Computed values

Fe2Pt3 (Fdd2) / r2SCAN / calculated bandgap energy: 0.00 eV